Within r²SCAN+rVV10, Ag2Ba2Sn (space group C2/c) is found to have a cell volume per atom of 30.2 A^3/atom.